DFT results

NaLi2AuI4 [I-42m] by HSE06 hybrid DFT → calculated band gap 3.48 eV
full-Heusler AlFeCo2, -3% isotropic strain within the (001) plane by HISS → calculated band gap 0.00 eV
AlTe [R-3m] by r²SCAN+rVV10 → calculated band gap 1.22 eV
ZrTiMo [I4mm] by HSE06 hybrid DFT → calculated band gap 0.00 eV